Simulation summary

- CdSbP [P4₁22]: r2SCAN shear modulus 22 GPa, Young's modulus 56 GPa
- Fe₂Co [P3̄m1]: r2SCAN shear modulus 113 GPa, Young's modulus 286 GPa
- LiTaO₂ [R3̄m]: r2SCAN+rVV10 shear modulus 104 GPa, Young's modulus 261 GPa
- Mo₂Re [P3̄m1]: r2SCAN+rVV10 shear modulus 143 GPa, Young's modulus 373 GPa
- KY₂AgO₄ [P3̄m1]: r2SCAN shear modulus 36 GPa, Young's modulus 97 GPa
- Ge2SbAs3 [P3m1]: r2SCAN+rVV10 shear modulus 18 GPa, Young's modulus 44 GPa
- Ho2Fe3Si5 [P4/mnc]: r2SCAN shear modulus 108 GPa, Young's modulus 258 GPa
- RbKZn₃Te₄ [Ima2]: r2SCAN+rVV10 shear modulus 11 GPa, Young's modulus 28 GPa
- CoRuSi₂ [R3]: r2SCAN shear modulus 118 GPa, Young's modulus 300 GPa
- BaSrScGaO₅ [C2]: r2SCAN shear modulus 61 GPa, Young's modulus 156 GPa
- Sc₂Al₄C₃O₃ [P6̄m2]: r2SCAN+rVV10 shear modulus 128 GPa, Young's modulus 314 GPa
- Lu₂Sc₄SiS₅ [Cmcm]: r2SCAN shear modulus 66 GPa, Young's modulus 161 GPa
- CaRh₂O₄ [Pnma]: r2SCAN shear modulus 88 GPa, Young's modulus 230 GPa
- TlMgBO₃ [P2₁3]: r2SCAN shear modulus 22 GPa, Young's modulus 59 GPa
- ordered Li₂HfW₀.₁₂₅Mo₀.₈₇₅O₆ [R3]: r2SCAN+U shear modulus 77 GPa, Young's modulus 189 GPa
- SrLaMnNbO₆ [Pc]: r2SCAN+U shear modulus 65 GPa, Young's modulus 169 GPa